With DFT (PBE), we obtain for InGaP₂ in P3m1 (+4.5% biaxial (0001) strain at constant perpendicular cell length) a lowest optical phonon at the zone centre (negative if imaginary) of 50.07 cm⁻¹. Calculations on InGaAsSb in Pmm2 with PBEsol+D3(BJ) yield a lowest optical phonon at the zone centre (negative if imaginary) of 40.27 cm⁻¹. Calculations on LiAgTaNbO₆ in R3 with MACE-MPA-0 (machine-learned potential) yield a lowest optical phonon at the zone centre (negative if imaginary) of 66.96 cm⁻¹. With DFT (PBEsol), we obtain for Y₃AlN₄ in P-43m a lowest optical phonon at the zone centre (negative if imaginary) of 147.0 cm⁻¹ and a birefringence (extraordinary less ordinary index) of 0.000. With CHGNet 0.3.0 (machine-learned potential), we obtain for La₂YAlO₆ in R-3 a lowest optical phonon at the zone centre (negative if imaginary) of 68.32 cm⁻¹. With DFT (PBEsol), we obtain for Ta2Br in C2/m a lowest optical phonon at the zone centre (negative if imaginary) of -43.52 cm⁻¹. With PET-MAD-S 1.6 (machine-learned potential), we obtain for La₂ZrN₂S₂ in P-6m2 a lowest optical phonon at the zone centre (negative if imaginary) of 28.42 cm⁻¹. With DFT-LDA, we obtain for In₂AsP in P-4m2 ((001) plane strained biaxially by +2.4%) a lowest optical phonon at the zone centre (negative if imaginary) of 59.87 cm⁻¹. Calculations on SiSn in Fm-3m ((001) plane strained biaxially by -0.75%) with GFN1-xTB (tight binding) yield a lowest optical phonon at the zone centre (negative if imaginary) of 305.2 cm⁻¹. Calculations on CuO in P4₂/mmc with DFT (PBE) yield a lowest optical phonon at the zone centre (negative if imaginary) of 172.6 cm⁻¹. With PET-MAD-S 1.6 (machine-learned potential), we obtain for InGaBi2 in R-3m a lowest optical phonon at the zone centre (negative if imaginary) of 38.29 cm⁻¹. With PET-OMat-S (machine-learned potential), we obtain for ZrMoN₂ in R-3m a lowest optical phonon at the zone centre (negative if imaginary) of 95.80 cm⁻¹. With DFT (PBEsol), we obtain for Cr₂In in I4/mmm a lowest optical phonon at the zone centre (negative if imaginary) of 164.6 cm⁻¹. With PET-OMAD-S (machine-learned potential), we obtain for CsCl-type PdLi in Pm-3m ((001) plane strained biaxially by +2%) a lowest optical phonon at the zone centre (negative if imaginary) of 369.9 cm⁻¹. Calculations on Pd₂PtNiSi₄ in Pm with SevenNet-0 (machine-learned potential) yield a lowest optical phonon at the zone centre (negative if imaginary) of 63.95 cm⁻¹. With PET-MAD-S 1.6 (machine-learned potential), we obtain for Ga₈P₃As₂Sb₃ in P3m1 a lowest optical phonon at the zone centre (negative if imaginary) of 27.75 cm⁻¹. Calculations on InGaPSb in P222₁ (same cell size and shape as InGaAsSb) with MACE-MPA-0 (machine-learned potential) yield a lowest optical phonon at the zone centre (negative if imaginary) of 55.23 cm⁻¹. Calculations on MnCoS in F-43m with DFT (PBEsol) yield a lowest optical phonon at the zone centre (negative if imaginary) of 220.4 cm⁻¹. Calculations on a 2D sheet of WTe₂ (strained +1% along both in-plane axes) with MACE-MPA-0 (machine-learned potential) yield a lowest optical phonon at the zone centre (negative if imaginary) of 113.6 cm⁻¹. With GFN1-xTB (tight binding), we obtain for CuAu-ordered GaAlAs₂ in P-4m2 (+2% biaxial (001) strain at constant perpendicular cell length) a lowest optical phonon at the zone centre (negative if imaginary) of 65.03 cm⁻¹. Calculations on B6P in R-3m (at 1.5 GPa) with PET-OMat-S (machine-learned potential) yield a lowest optical phonon at the zone centre (negative if imaginary) of 332.3 cm⁻¹. Calculations on Ta₃W₄Ag in Pm with SevenNet-0 (machine-learned potential) yield a lowest optical phonon at the zone centre (negative if imaginary) of 37.77 cm⁻¹. With DFT-LDA, we obtain for nickeline (NiAs) a lowest optical phonon at the zone centre (negative if imaginary) of 121.0 cm⁻¹. Calculations on NbTeF₂ in P4/mmm (+3.6% biaxial (001) strain at constant perpendicular cell length) with DFT (PBEsol) yield a lowest optical phonon at the zone centre (negative if imaginary) of 69.46 cm⁻¹. Calculations on h-BN in P63/mmc (+1.6% uniaxial strain along [11-20]) with GFN1-xTB (tight binding) yield a lowest optical phonon at the zone centre (negative if imaginary) of 18.14 cm⁻¹. With DFT-LDA, we obtain for SnGeO₄ in Cmmm ((001) plane strained biaxially by -2%) a lowest optical phonon at the zone centre (negative if imaginary) of 115.2 cm⁻¹. Calculations on NiSn in Pnma with DFT-LDA yield a lowest optical phonon at the zone centre (negative if imaginary) of 79.46 cm⁻¹. Calculations on full-Heusler MnPd₂Ge with r2SCAN meta-GGA yield a lowest optical phonon at the zone centre (negative if imaginary) of 102.0 cm⁻¹. With DFT (PBEsol), we obtain for CsBrF₆ in R-3 a lowest optical phonon at the zone centre (negative if imaginary) of 43.19 cm⁻¹, a mean electronic relative permittivity of 2.400, a long-wavelength refractive index (mean over directions) of 1.549 and a birefringence (extraordinary less ordinary index) of 0.022. With DFT (PBE), we obtain for In₂CS in R3m a lowest optical phonon at the zone centre (negative if imaginary) of 66.92 cm⁻¹. Calculations on double perovskite Sr₂MgWO₆ in I4/m with DFT-LDA yield a lowest optical phonon at the zone centre (negative if imaginary) of 52.10 cm⁻¹. Calculations on Hf2ZrSnO8 in Amm2 with SevenNet-0 (machine-learned potential) yield a lowest optical phonon at the zone centre (negative if imaginary) of -43.30 cm⁻¹.